{"compound": "hexagonal GaRhNb", "space_group": "P-62m", "method": "DFT (r2SCAN)", "unscreened plasma energy of free electrons [eV]": 3.38, "least unscreened plasma energy over polarisations [eV]": 2.52, "lowest plasmon [eV]": 14.36, "sunlight absorbed by an opaque piece [%]": 43, "daylight through a 10 nm film [%]": 14, "width of hyperbolic range [eV]": 0.00}
{"compound": "rhombohedral HfBiCa2O6", "space_group": "R3", "method": "DFT (r2SCAN)", "electrons per atom (filled shells, Bi 6s)": 1.5, "band centre from the valence band top (filled shells, Bi 6s) [eV]": -8.83, "electrons per atom (filled shells, Bi 6p)": 1.3, "band centre from the valence band top (filled shells, Bi 6p) [eV]": -4.82, "electrons per atom (filled shells, Hf 5d)": 1.8, "band centre from the valence band top (filled shells, Hf 5d) [eV]": -3.87}
{"compound": "tetragonal Ag3SiS4", "space_group": "I-42m", "method": "DFT (r2SCAN)", "field gradient Vzz (Si) [×10²¹ V/m²]": 0.04, "field gradient Vzz (S) [×10²¹ V/m²]": 7.59, "field gradient's asymmetry (S)": 0.13, "quadrupole coupling size (S) [MHz]": 12.7, "highest NQR line (S) [MHz]": 6.39}
{"compound": "orthorhombic Pd3Ba4Ge", "space_group": "Pmm2", "method": "DFT (r2SCAN)", "mean Bader charge (Ba) [e]": 1.14, "mean Bader charge (Pd) [e]": -1.15, "mean Bader charge (Ge) [e]": -1.12}
{"compound": "tetragonal MgSc4", "space_group": "I4/mmm", "method": "DFT (r2SCAN)", "interband ε2 (3 eV)": 8.1, "interband ε2 (5 eV)": 3.1}
{"compound": "rhombohedral Y7Cs2CBr18", "space_group": "R-3", "method": "r2SCAN+rVV10", "magnetisation [T]": 0.013, "spin polarisation at Fermi level [%]": 100}
{"compound": "monoclinic AuAgBaGeSe4", "space_group": "C2", "method": "r2SCAN+rVV10", "elastic constant (C11) [GPa]": 75.7, "elastic constant (C12) [GPa]": 26.1, "elastic constant (C13) [GPa]": 32.3, "elastic constant (C22) [GPa]": 45.1, "elastic constant (C23) [GPa]": 25.2, "elastic constant (C33) [GPa]": 66.4}
{"compound": "RbHgPd2F8", "space_group": "P-1", "method": "DFT (r2SCAN)", "electron density of states mass [m_e]": 8.0, "effective density of conduction states at 300 K [per cm³]": 5.6e+20, "distance to the next conduction band of its spin [eV]": 1.54, "distance to the conduction bottom of the other spin [eV]": 1.44, "hole mass [m_e]": 6.6, "hole density of states mass [m_e]": 5.0}